DFT results

Sn₃NiY (space group #57) / r2SCAN / mass per unit volume: 7.41 g cm⁻³ / signed distance to the hull of all other phases (positive above): 55 meV per atom / cohesive energy per atom: 4.14 eV per atom / Fermi-level density of states: 0.46 per eV per atom
CrFeCuAgO₄ (space group #13) / r2SCAN+U / mass per unit volume: 6.09 g cm⁻³ / signed distance to the hull of all other phases (positive above): 29 meV per atom